ordered Zn0.5Cd0.5Se [No. 65] by HSE06 => mean distance from Zn to its 4 nearest neighbours 2.487 Å
ordered Zn0.25Cd0.75P2 [No. 1] by r2SCAN => mean distance from Zn to its 4 nearest neighbours 2.426 Å
Sr3ZnCuO5 [Imm2] by r2SCAN => mean distance from Zn to its 4 nearest neighbours 2.004 Å
Zn3CdSTe3 [Cm] by r2SCAN => mean distance from Zn to its 4 nearest neighbours 2.581 Å, mean distance from Cd to its 4 nearest neighbours 2.748 Å
ordered Zn0.25Hg0.75Se [No. 8] by r2SCAN => mean distance from Zn to its 4 nearest neighbours 2.499 Å, mean distance from Hg to its 4 nearest neighbours 2.668 Å
Cd3Zn2Se3Te2 [Cm] by r2SCAN => mean distance from Zn to its 4 nearest neighbours 2.572 Å
Zn5S3Se2 [Cm] by HSE06 => mean distance from Zn to its 4 nearest neighbours 2.397 Å
ordered ZnSe0.75Te0.25 [No. 8] by HSE06 => mean distance from Zn to its 4 nearest neighbours 2.520 Å
MgZn3Se3Te [Cm] by HSE06 => mean distance from Zn to its 4 nearest neighbours 2.532 Å, mean distance from Mg to its 4 nearest neighbours 2.603 Å
CdSSeZn [No. 6] by r2SCAN => mean distance from Zn to its 4 nearest neighbours 2.419 Å
Cd4MgSe5TeZn [No. 8] by HSE06 => mean distance from Zn to its 4 nearest neighbours 2.557 Å, mean distance from Mg to its 4 nearest neighbours 2.657 Å
MgS5SeZn5 [No. 8] by r2SCAN => mean distance from Zn to its 4 nearest neighbours 2.359 Å
K2MgNa2P4Zn3 [No. 42] by r2SCAN => mean distance from Zn to its 4 nearest neighbours 2.513 Å
CdGe2Si2Sr2Zn3 [No. 5] by r2SCAN => mean distance from Zn to its 4 nearest neighbours 2.592 Å, mean distance from Cd to its 4 nearest neighbours 2.688 Å
Mg3S2SeTeZn [No. 6] by r2SCAN => mean distance from Zn to its 4 nearest neighbours 2.484 Å, mean distance from Mg to its 4 nearest neighbours 2.560 Å
MnZn2CoSe4 [P-42m] by r2SCAN => mean distance from Zn to its 4 nearest neighbours 2.507 Å